Calculated properties

According to MACE-MPA-0 (machine-learned potential), Sn6S5Se (P-3m1) (on the lattice of Pb6S5Se) has a lowest optical phonon frequency at Γ (imaginary shown as negative) of -98.46 cm⁻¹.
According to r2SCAN+D3(BJ), ZrO2 (P42/nmc) (+3% shear strain between [100] and [001]) has a lowest optical phonon frequency at Γ (imaginary shown as negative) of 117.0 cm⁻¹, an ε∞ (isotropic average) of 5.079 and a direction-averaged n(0) of 2.254. As measured, ZrO2 (tetragonal, P42/nmc) has a refractive index of 2.05 (film, visible region, approximate). As measured, unstrained ZrO2 (tetragonal, P42/nmc) has an electronic permittivity of 4.9 (orientation average).
At the DFT-r2SCAN level, CsTiO6Cl (P312) (+2.4% biaxial strain in the (0001) plane, other dimensions held) shows a lowest optical phonon frequency at Γ (imaginary shown as negative) of 56.58 cm⁻¹, an ε∞ (isotropic average) of 3.647 and a direction-averaged n(0) of 1.910.
According to DFT-PBEsol, HfZrIr2As2 (P-4m2) has a lowest optical phonon frequency at Γ (imaginary shown as negative) of 104.9 cm⁻¹.
According to PBEsol+SOC, AuIn2 (Fm-3m) (-1.6% uniaxial strain along [111]) has a lowest optical phonon frequency at Γ (imaginary shown as negative) of 119.7 cm⁻¹.
At the DFT-r2SCAN level, BaHfP2O8 (C2/m) (+1.5% uniaxial strain along [001], other dimensions held) shows a lowest optical phonon frequency at Γ (imaginary shown as negative) of 41.58 cm⁻¹, an ε∞ (isotropic average) of 2.810 and a direction-averaged n(0) of 1.676.
According to MACE-MPA-0 (machine-learned potential), ScO2 (P-1) has a lowest optical phonon frequency at Γ (imaginary shown as negative) of 101.0 cm⁻¹.
At the r2SCAN+D3(BJ)-ATM level, orthorhombic perovskite KNbO3 (+3.38% shear strain between [001] and [100]) shows a lowest optical phonon frequency at Γ (imaginary shown as negative) of 157.3 cm⁻¹, an ε∞ (isotropic average) of 4.892 and a direction-averaged n(0) of 2.212. As measured, unstrained KNbO3 (Amm2) has an electronic permittivity of 4.5 (single crystal, at 1060 nm, square of refractive index at 1.06 um) and a refractive index of 2.3.
According to DFT-r2SCAN, NaAgF6 (R-3) (+1% uniaxial strain along [1-100]) has a lowest optical phonon frequency at Γ (imaginary shown as negative) of 91.90 cm⁻¹, an ε∞ (isotropic average) of 2.708 and a direction-averaged n(0) of 1.645.
According to PET-OMAD-S (machine-learned potential), Lu3Al (Pm-3m) has a lowest optical phonon frequency at Γ (imaginary shown as negative) of 84.64 cm⁻¹.
According to DFT-r2SCAN, Rb4TlF5 (I4) has a lowest optical phonon frequency at Γ (imaginary shown as negative) of 49.55 cm⁻¹, an ε∞ (isotropic average) of 2.349, a direction-averaged n(0) of 1.532 and a linear birefringence (e-ray index minus o-ray index) of 0.009.
According to DFT (LDA), InGaS2 (R3m) has a lowest optical phonon frequency at Γ (imaginary shown as negative) of 57.88 cm⁻¹.